When a largely disordered Al3Pt gate on a-HfO2 is calculated with r2SCAN with HSE06 band edges (remark: a learned potential made the glass; doubtful), the p-type SBH is 4.391 eV. We ran r2SCAN+rVV10 on rhombohedral Sb(01-15) deposited on cubic GaAs(100) and found that its closest atomic contact across the interface is 2.63 Å.